1. AuCuO8Re2 [I-4]: LDA electron effective mass 0.99 m_0